First-principles data

Compound, Case, Functional, Remark, Result
"methylated amorphous SiO₂ as a model for SiOCH, with 2.8 Si–CH₃ nm⁻² and 1.4 OH nm⁻²", "reaction O-H* + MoCl5 → O-MoCl4* + HCl, 1.45 nm² supercell, gas pressure 10 Pa", transition-state theory on rev-vdW-DF2//r²SCAN+rVV10, this method missed its lab check on sticking probabilities; one patch of a glass that a learned potential made; the slab may have a lower form, "log10 of the net rate per site in s⁻¹, ignoring competing reactions (150 °C) 0.2; log10 of the net rate per site in s⁻¹, ignoring competing reactions (250 °C) 0.0; log10 of the net rate per site in s⁻¹, ignoring competing reactions (350 °C) -0.2; log10 of the net rate per site in s⁻¹, ignoring competing reactions (450 °C) -0.3"
bare W(110), "reaction Mo(CO)6 → Mo(CO)5* + CO* at a full inhibitor layer of acetylacetone (enol) (bound by Hacac → C5H7O2* + ½ H2; 2.7 per nm²), less one molecule per cell,, 1.48 nm² cell, gas at 10 Pa", transition-state theory on r²SCAN+rVV10, "not checked against measurements; the product can fall back, so it assumes a further step that takes 1 s; with estimated vibrations", "log10 of the net rate per site in s⁻¹, ignoring competing reactions (150 °C) -5.8; log10 of the net rate per site in s⁻¹, ignoring competing reactions (250 °C) -4.7; log10 of the net rate per site in s⁻¹, ignoring competing reactions (350 °C) -4.0"
a-Si₃N₄ slab terminated by NH₂ (4.3 nm⁻²) and NH (4.3 nm⁻²), "reaction [C7H5O2]* + MoO2Cl2 → Cl* + [C7H5O2]MoO2Cl at a full inhibitor layer of benzoic acid (bound by PhCOOH + NH2* → C7H5O2* + NH3; 4.3 per nm²), 1.16 nm² supercell, gas pressure 10 Pa", transition-state theory on optB88-vdW//r²SCAN+rVV10, not checked against measurements; a higher saddle may lie on the way; its edge-sharing tetrahedra may be unusually reactive; one patch of a glass that a learned potential made; the slab has a lower form; with estimated vibrations, "log10 of the net rate per site in s⁻¹, ignoring competing reactions (250 °C) -22.9; log10 of the net rate per site in s⁻¹, ignoring competing reactions (400 °C) -17.8; log10 of the net rate per site in s⁻¹, ignoring competing reactions (550 °C) -14.6"
bare Ru(0001), "reaction Ru(EtCp)(NC4H4) → Ru(EtCp)* + NC4H4* (Ru(EtCp)(NC4H4) = (ethylcyclopentadienyl)(pyrrolyl)ruthenium) at a full inhibitor layer of aniline (bound by aniline → C6H6N* + ½ H2; 1.9 per nm²), less one molecule per cell,, 1.57 nm² cell, gas at 10 Pa", transition-state theory on optB88-vdW//r²SCAN+rVV10, "not checked against measurements; the product can fall back, so it assumes a further step that takes 1 s; with estimated vibrations", "log10 of the net rate per site in s⁻¹, ignoring competing reactions (150 °C) -6.6; log10 of the net rate per site in s⁻¹, ignoring competing reactions (250 °C) -5.2; log10 of the net rate per site in s⁻¹, ignoring competing reactions (350 °C) -4.2"